{"formula": "monoclinic HfO2(001) after amination to coverages of 3.8 nm⁻² bridging NH2 and 3.8 nm⁻² bridging OH", "case": "reaction [C6H6N]* + MoO2Cl2 → Cl* + [C6H6N]MoO2Cl at a full inhibitor layer of aniline (bound by aniline + NH2* → C6H6N* + NH3; 3.8 per nm²), supercell area 1.06 nm², p_gas = 10 Pa", "xc": "transition-state theory on optB88-vdW//r2SCAN+rVV10", "remark": "not checked against measurements; an unconfirmed saddle; the slab has a lower form; with estimated vibrations", "log10 of the net rate per site in s⁻¹, ignoring competing reactions (250 °C)": -6.6, "log10 of the net rate per site in s⁻¹, ignoring competing reactions (400 °C)": -5.3, "log10 of the net rate per site in s⁻¹, ignoring competing reactions (550 °C)": -4.4}